First-principles data

optB86b-vdW predicts that AlBNP in #187 has a hole mass (harmonic mean over directions) of 0.231 m_e.

MACE-MPA-0 (machine-learned potential) predicts that In2ZnSiO6 in #87 has an energy of formation of -1.8 eV/atom.